Computed values

DFT (LDA) predicts that ordered Ga₀.₇₅Al₀.₂₅As in Cm, monoclinic ((010) biaxial strain, ε_∥ = -4.5%, ε_⊥ = 0) has an average nearest-neighbor distance ⟨d_NN⟩ of 2.358 Å, a min. Ga–1NN distance of 2.360 Å and a maximum first-shell bond length around gallium of 2.378 Å.

DFT (PBEsol) gives antifluorite SnMg₂ (keeping the Mg₂Pb lattice) an average nearest-neighbor distance ⟨d_NN⟩ of 2.957 Å and an average distance from the Sn site to its 8 nearest neighbors of 2.957 Å.

DFT (r2SCAN) gives TaVCN in P-6 (on the lattice of TaNbCN) an average nearest-neighbor distance ⟨d_NN⟩ of 2.075 Å and a V-site bond distance averaged over the first neighbor shell of 2.138 Å.

DFT (PBEsol) gives cubic BAs (under +1.12% shear between [110] and [001]) an average nearest-neighbor distance ⟨d_NN⟩ of 2.062 Å, a min. B–1NN distance of 2.062 Å and a maximum first-shell bond length around boron of 2.076 Å.

DFT (PBEsol) gives Zr₄Hf₄C₃N₅ in Cm, monoclinic (under +5.4% shear between [100] and [010]) an average nearest-neighbor distance ⟨d_NN⟩ of 2.221 Å, a min. C–1NN distance of 2.217 Å and a maximum first-shell bond length around carbon of 2.370 Å.

DFT (PBEsol) gives a sheet of GeCl2 an average nearest-neighbor distance ⟨d_NN⟩ of 2.667 Å, a separation of the outermost nuclei along the surface normal of 2.934 Å, a lattice parameter a of 3.858 Å and an average distance from the Cl site to its 3 nearest neighbors of 2.667 Å.

DFT (r2SCAN) gives ordered Sn₀.₅Si₀.₅O₂ in Pc, monoclinic ((001) biaxial strain, ε_∥ = +4.5%, ε_⊥ = 0) an average nearest-neighbor distance ⟨d_NN⟩ of 1.677 Å, a min. O–1NN distance of 1.625 Å and a maximum first-shell bond length around oxygen of 1.627 Å.

DFT (PBEsol) gives ordered GeS₀.₅Se₀.₂₅Te₀.₂₅ in Cm, monoclinic (+3% axial strain along [001] at fixed cross-section) an average nearest-neighbor distance ⟨d_NN⟩ of 2.580 Å, a min. Ge–1NN distance of 2.449 Å and a maximum first-shell bond length around germanium of 3.145 Å.

DFT (PBEsol) gives TiSi in Cmmm, orthorhombic (under +1.12% shear between [010] and [001]) an average nearest-neighbor distance ⟨d_NN⟩ of 2.616 Å, a min. Ti–1NN distance of 2.616 Å and a maximum first-shell bond length around titanium of 2.817 Å.

rev-vdW-DF2 gives PtSiCSn in R3m, rhombohedral (keeping the PbSiCSn lattice) an average nearest-neighbor distance ⟨d_NN⟩ of 2.123 Å and an average distance from the Pt site to its 7 nearest neighbors of 3.072 Å.

DFT (PBE) gives AlIn₂Cu₃O₆ in C2/m, monoclinic (+4.5% axial strain along [001] at fixed cross-section) an average nearest-neighbor distance ⟨d_NN⟩ of 1.971 Å, a min. In–1NN distance of 2.211 Å and a maximum first-shell bond length around indium of 2.258 Å.

DFT (PBE) predicts that TaB2 in P63/mmc (on the lattice of WB2) has an average nearest-neighbor distance ⟨d_NN⟩ of 1.929 Å and an average distance from the Ta site to its 10 nearest neighbors of 2.352 Å.